DFT results

Calculations on CaMgSnCl6 in P-31c with r²SCAN+rVV10 yield a calculated band gap of 3.87 eV.
Calculations on RbCuCdSe2 in Cmme, No. 67 with r²SCAN + spin-orbit coupling yield a valence spin splitting of 0.00 meV, a valence spin splitting coefficient α of 0.00 eV Å, a conduction spin splitting of 0.00 meV and a conduction spin splitting coefficient α of 0.00 eV Å.
With r²SCAN+rVV10, we obtain for Y6SnTe3Se2 in C2/m a mean Bader charge (Y) of 1.67 e, a mean Bader charge (Sn) of -2.13 e, a mean Bader charge (Te) of -1.49 e and a mean Bader charge (Se) of -1.69 e.
Calculations on Ca2ZnMnO5 in Cmc21, No. 36 with r²SCAN+U yield a site moments (Mn) of 2.69 μB.
With r²SCAN+rVV10, we obtain for Ba2NpS4 in Pbam, No. 55 a hole mass (along a) of 2.9 m_e and a hole mass (along c) of 34 m_e.
Calculations on SrHAsO4·H2O in Pbca, No. 61 with r2SCAN yield a gap slope with pressure of 44.5 meV/GPa, a calculated gap slope with log volume of -2.47 eV, a calculated least direct gap slope with log volume of -2.52 eV and a hydrostatic bulk modulus of 55.4 GPa.
With r²SCAN+rVV10, we obtain for CsNaHgSe2 in Cmme, No. 67 a distance to the next valence band of 0.02 eV.
Calculations on Nb2PtSn in P4/mmm, No. 123 with r2SCAN yield a bulk modulus of 191 GPa.
With r2SCAN, we obtain for FePd12In3 in P4/mmm, No. 123 a log moment slope with log volume of 0.35 and a hydrostatic bulk modulus of 165 GPa.
Calculations on Mg5Ga3 in Fmmm, No. 69 with r2SCAN yield a states at the Fermi level per eV per atom of its element (Ga 4s) of 0.075 and a states at the Fermi level per eV per atom of its element (Ga 4p) of 0.48.
With r²SCAN+rVV10 shifted to the HSE06 gap, we obtain for LiAsF6·3H2O in P63mc, No. 186 a refractive index at 589 nm (across c) of 1.44 and a refractive index at 589 nm (along c) of 1.41.
Calculations on MoCoIr2 in Amm2 with r2SCAN yield a volume of 13.7 Å³ per atom.
With r2SCAN, we obtain for Ta7Ir6 in R-3m, No. 166 a states at the Fermi level per eV per atom of its element (Ta 5d) of 0.90 and a states at the Fermi level per eV per atom of its element (Ir 5d) of 0.51.
With r²SCAN+rVV10, we obtain for Pa2IBr8 in C2/m, No. 12 an other spins edge below the valence band top of 1.80 eV and an other spins edge above the conduction band bottom of 0.49 eV.
With r2SCAN, we obtain for CaAuGaAl2 in I4mm, No. 107 a mean Bader charge (Ca) of 1.42 e, a mean Bader charge (Au) of -2.54 e, a mean Bader charge (Ga) of -1.67 e and a mean Bader charge (Al) of 1.39 e.
Calculations on Ba4BiBr3 in Cmmm, No. 65 with r²SCAN+rVV10 yield a plasma frequency of 3.07 eV, a rms Fermi velocity of 5.30 ×10⁵ m/s, a resistivity times mean free path of 29.1 ×10⁻¹⁶ Ω m², a lowest plasma frequency of 2.73 eV, a highest plasma frequency of 3.42 eV and a resistivity times mean free path along best axis of 23.8 ×10⁻¹⁶ Ω m².